DFT results

insertion of BF into the H3C–SiH3 bond | CCSD(T) (Psi4, jul-cc-pV(D+d)Z) | reaction energy -181.33 kJ/mol | singlet-triplet gap of the attacker 336.80 kJ/mol
the insertion of P(OH) into H3Si-OH | OrbMol (a learned potential, on PBE0 structures) | reaction energy -175.40 kJ/mol